Q: What does r2SCAN+rVV10 give for LiSc2I6 [P-31m]?
A: The energy to give off solid I is 1.97 eV per atom and the mass that the first step gives off as I is 73.9 %.

Task: estimate the r2SCAN+rVV10 result for Sr4SbI5 [Cmmm] (remark: the crystal is unstable).
Answer: energy to give off solid I 2.78 eV per atom